DFT results

a single Mo adatom on Cu(111) with Sn in a quarter of its top layer
functional: RPBE
remark: the same calculation in r2SCAN+rVV10 missed its lab check on metal adatoms; functionals disagree on its spin; the added element's arrangement is assumed
adsorption energy from the free atom (negative if bound): -2.247 eV

a single Ru adatom on Ta(110) with Cr in a quarter of its top layer
functional: GGA-PBEsol
remark: the same calculation in r2SCAN+rVV10 missed its lab check on metal adatoms; the added element's arrangement is assumed
adsorption energy from the free atom (negative if bound): -7.943 eV

one Ni atom adsorbed on bare β-Mo2N-type tetragonal W2N(001)
functional: rev-vdW-DF2
remark: the same calculation in r2SCAN+rVV10 missed its lab check on metal adatoms; the adatom is metastable, as it's lower once it enters or rearranges the surface; the program warned about an electronic state; the surface is metastable, as it has a lower form
adsorption energy from the free atom (negative if bound): -4.703 eV

a single W adatom on one layer of pseudomorphic Au on W(110)
functional: RPBE
remark: the same calculation in r2SCAN+rVV10 missed its lab check on metal adatoms; the adatom is metastable, as it's lower once it enters or rearranges the surface; functionals disagree on its spin; the added element's arrangement is assumed
adsorption energy from the free atom (negative if bound): -2.839 eV

single Cu adatom on Co-substituted Mo(110) (Co in 1/4 of the top layer)
functional: RPBE
remark: the same calculation in r2SCAN+rVV10 missed its lab check on metal adatoms; the added element's arrangement is assumed
adsorption energy from the free atom (negative if bound): -3.011 eV

a single Ru adatom on Ru(0001) under 3% of biaxial compression
functional: GGA-PBEsol
remark: the same calculation in r2SCAN+rVV10 missed its lab check on metal adatoms; functionals disagree on its spin
adsorption energy from the free atom (negative if bound): -5.990 eV

germanium adatom on iridium (111)
functional: r2SCAN+rVV10
remark: not checked against measurements
adsorption energy from the free atom (negative if bound): -5.369 eV

a single V adatom on Co(0001)
functional: r2SCAN+rVV10
remark: this method missed its lab check on metal adatoms; functionals disagree on its spin
adsorption energy from the free atom (negative if bound): -4.148 eV

one Ru adatom on strained Ti(0001) (ε_xx = ε_yy = +3%)
functional: RPBE
remark: the same calculation in r2SCAN+rVV10 missed its lab check on metal adatoms
adsorption energy from the free atom (negative if bound): -6.331 eV

a single Rh adatom on two layers of pseudomorphic Cu on Rh(111)
functional: RPBE
remark: the same calculation in r2SCAN+rVV10 missed its lab check on metal adatoms; the program warned about an electronic state; the added element's arrangement is assumed
adsorption energy from the free atom (negative if bound): -3.150 eV

F_1/α-Al2O3(0001) (adatom on the bare support)
functional: GGA-PBEsol
remark: not checked against measurements
adsorption energy from the free atom (negative if bound): -3.744 eV

single Cu adatom on diamond(111), with one H on each top C atom
functional: GGA-PBEsol
remark: the same calculation in r2SCAN+rVV10 missed its lab check on metal adatoms; a lower site between the capping atoms may have been missed
adsorption energy from the free atom (negative if bound): -0.424 eV

one Ge adatom on unpassivated Si(100) with buckled Si–Si dimers in a p(2×2) arrangement
functional: GGA-PBEsol
remark: not checked against measurements; probably depends on the cell's size
adsorption energy from the free atom (negative if bound): -3.937 eV

single Mo atom adsorbed on the bare Ta-terminated θ-TaN(0001) surface
functional: r2SCAN+rVV10
remark: this method missed its lab check on metal adatoms; the program warned about an electronic state; the slab's magnetism may be an artefact
adsorption energy from the free atom (negative if bound): -4.982 eV